Simulation summary

- KTaO3 (space group Pm-3m), neutral missing Ta atom (VTa), 40-atom cell, chemical potentials of the pure elements: PBEsol formation energy 18.3 eV
- Sn2Ge2SeS7, 2D slab: SCAN (remark: doubtful) ionization potential 6.7 eV